First-principles data

Compound, Symmetry, Case, Theory, Remark, "Distance from the K atom to its nearest neighbour, N (charge 0) [Å]"
Al7BN8, "Cm, No. 8", "K in an interstitial position (K(i)), an ordered alloy", r2SCAN meta-GGA, the guest may have taken a host atom's site, 2.37